{"compound": "(0001)-cut slab of B4 (wurtzite, P63mc) ZnO with 7 cationic layers and vacuum on both sides", "system": "2×2 cell, with 2 × (OH⁻ added on the positive face and H⁺ added on the negative face) per 36 Å² cell", "method": "r2SCAN on r2SCAN+rVV10 geometries", "remark": "not checked against measurements; sensitive to the arrangement of H", "vacuum level at the polarization's positive face minus that at its negative face [eV]": -0.41}
{"compound": "a free-standing (101) film of 8 cation layers cut from polar orthorhombic (Pca21) Hf0.5Zr0.5O2", "system": "polar axis c, Hf and Zr in alternate planes, with 1 HCl taken up on each face per 37 Å² cell", "method": "LDA on r2SCAN+rVV10 geometries", "remark": "not checked against measurements; it may have no barrier to the lower form; sensitive to the arrangement of H; only metastable", "vacuum level at the polarization's positive face minus that at its negative face [eV]": -1.74}
{"compound": "freestanding HfO2 thin film with (111) orientation and 5 cation layers derived from the R3 bulk structure", "system": "indexed on a 5.1 × 5.1 × 5.1 Å cell, with 4 H2O taken up on each face per 44 Å² cell, faces named by its polarization as cut", "method": "r2SCAN on r2SCAN+rVV10 geometries", "remark": "not checked against measurements; the film left that phase as it relaxed, and what it became depends on the search; some molecules are loosely bound and turn easily; sensitive to the arrangement of H", "vacuum level at the polarization's positive face minus that at its negative face [eV]": 0.73}
{"compound": "free-standing ZrO2 slab (parent phase: polar orthorhombic Pca21, orientation: (101), cation layers: 6)", "system": "polar axis c, 1×2 cell, with 1 × (O²⁻ added on the positive face and O²⁻ taken off on the negative face) per 74 Å² cell", "method": "r2SCAN on r2SCAN+rVV10 geometries", "remark": "not checked against measurements", "vacuum level at the polarization's positive face minus that at its negative face [eV]": 0.25}